- monoclinic ordered Mg0.5Zn0.5PbP2O8 (C2/m): SevenNet-0 (machine-learned potential) V/N 13 Å³ per atom